First-principles data

PBE0-D3(BJ)//ωB97X-D3(BJ) run on gas-phase dissociative electron attachment e⁻ + GeMeCl3 → GeMeCl2 + Cl⁻ (remark: not checked against measurements) finished: thermochemical reaction threshold ΔE(0 K) = 0.45 eV